First-principles data

With DFT-PBEsol, we obtain for RuSn (Cmmm) a magnetization M of 0.21 μ_B/atom.

Calculations on CoNi2RhRu (Cm) with WC yield a magnetization M of 0.35 μ_B/atom.

With DFT (LDA), we obtain for the (100) surface of CaCoMnGe2 (I-4m2) (7.9 Å film) a magnetization M of 0.55 μ_B/atom.

Calculations on the (0 1 0) Ni5PPt6 surface (Immm) (thickness t = 10.4 Å) with DFT-PBEsol yield a magnetization M of 0.33 μ_B/atom.

Calculations on AlCr4Te8 (F-43m) with DFT-r2SCAN yield a magnetization M of 0.87 μ_B/atom.

Calculations on BrDyS (Pmmn) with HSE06+D3(BJ) yield a magnetization M of 1.67 μ_B/atom.

With DFT-HSE06, we obtain for VGe3O8 (Immm) a magnetization M of 0.08 μ_B/atom.

Calculations on the (1 1 0) Fe3Ge surface (Fm-3m) (thickness t = 4.0 Å) with DFT-PBEsol yield a magnetization M of 1.72 μ_B/atom.

Calculations on the (3 1 1) L12 Fe3Ga surface (thickness t = 4.3 Å) with DFT-PBEsol yield a magnetization M of 1.77 μ_B/atom.

With DFT-PBEsol, we obtain for the (10-11) AlFe3Ge surface (R-3m) (thickness t = 16.8 Å) a magnetization M of 0.97 μ_B/atom.

With DFT-HSE06, we obtain for the (1 0 0) O3VY surface (Pnma) (thickness t = 5.6 Å) a magnetization M of 0.40 μ_B/atom.

With DFT (LDA), we obtain for the (100) surface of TiV2Mn (Immm) (7.3 Å film) a magnetization M of 0.41 μ_B/atom.

With r2SCAN+D3(BJ), we obtain for an atomically thin sheet of Cl3V (C2/m) (2-layer stack) a magnetization M of 0.50 μ_B/atom.

With DFT-PBEsol, we obtain for the (0 0 1) FeO4V-IV surface (thickness t = 7.1 Å) (remark: not the ground state) a magnetization M of 0.83 μ_B/atom.

With DFT-PBEsol, we obtain for In5LaMn (P4/mmm) a magnetization M of 0.40 μ_B/atom.

Calculations on an atomically thin sheet of HfSe4V (P21/m) (1-layer slab) with rVV10 yield a magnetization M of 0.19 μ_B/atom.